Calculations on BaCu2SiSe3S (P1) with r²SCAN+rVV10 shifted to the HSE06 gap yield a n(589 nm) nearly ⊥ ab of 2.46, a principal refractive index at 589 nm (30° from a) of 2.74 and a principal refractive index at 589 nm (60° from a) of 2.79.
With r²SCAN+rVV10 shifted to the HSE06 gap, we obtain for AgInAl4Te8 (C2) a RI at 589 nm (12° from the c axis) of 3.09, a b-axis refractive index at 589 nm of 3.16 and a principal refractive index at 589 nm (12° from a) of 3.16.
With r²SCAN shifted to the HSE06 gap, we obtain for Y4Zr3O12 (P-1) an index of refraction at 51° to the b-axis for a wavelength of 589 nm of 2.00, a principal refractive index at 589 nm (37° from a) of 2.03 and an index of refraction at 39° to the b-axis for a wavelength of 589 nm of 2.04.
Calculations on AgPd2S3 (P-3m1) with r²SCAN shifted to the HSE06 gap yield an index of refraction at 589 nm for light polarized perpendicular to the c-axis of 3.48 and an index of refraction along c at a wavelength of 589 nm of 4.76.
Calculations on K2HgPaI6 (R3) with r²SCAN+rVV10 shifted to the HSE06 gap yield an index of refraction at 589 nm for light polarized perpendicular to the c-axis of 1.84 and an index of refraction along c at a wavelength of 589 nm of 1.86.
With r²SCAN shifted to the HSE06 gap, we obtain for Ba2PtO4 (I41/acd) an index of refraction at 589 nm for light polarized perpendicular to the c-axis of 4.03 and an index of refraction along c at a wavelength of 589 nm of 2.48.
Calculations on K3Y3PuS8 (R-3m) with r²SCAN+rVV10 shifted to the HSE06 gap yield an index of refraction at 589 nm for light polarized perpendicular to the c-axis of 2.41 and an index of refraction along c at a wavelength of 589 nm of 2.10.
With r²SCAN shifted to the HSE06 gap, we obtain for Ba3UN4 (Fmm2) a n (E ∥ a, λ = 589 nm) of 2.79, a b-axis refractive index at 589 nm of 2.86 and an index of refraction along c at a wavelength of 589 nm of 2.73.
Calculations on Tl3Y2BiS6 (C2/m) with r²SCAN shifted to the HSE06 gap+SOC yield a b-axis refractive index at 589 nm of 3.62, a RI at 589 nm (50° from the c axis) of 3.65 and a principal refractive index at 589 nm (33° from a) of 3.83.
Calculations on Ca5PuN4 (C2/m) with r²SCAN shifted to the HSE06 gap yield an index of refraction at 14° to the b-axis for a wavelength of 589 nm of 2.29, a principal refractive index at 589 nm (20° from a) of 2.62 and a RI at 589 nm (28° from the c axis) of 2.97.
As measured, LaB3O6 (monoclinic, C2/c) has a refractive index of 1.769 (single crystal, at 589 nm, middle principal value). Calculations on δ-lanthanum metaborate with r²SCAN shifted to the HSE06 gap yield a b-axis refractive index at 589 nm of 1.79, a principal refractive index at 589 nm (36° from a) of 1.81 and a RI at 589 nm (37° from the c axis) of 1.82.
Calculations on xenotime-type dysprosium arsenate with r²SCAN shifted to the HSE06 gap yield an index of refraction at 589 nm for light polarized perpendicular to the c-axis of 1.78 and an index of refraction along c at a wavelength of 589 nm of 1.87.